Computed values

## ordered GaSb0.5As0.5 [Cm, monoclinic]
DFT-r2SCAN results
lattice constant a: 7.211 Å
lattice constant b: 4.162 Å
lattice constant c: 6.877 Å
density: 5.409 g/cm³
mean distance to the nearest neighbour: 2.513 Å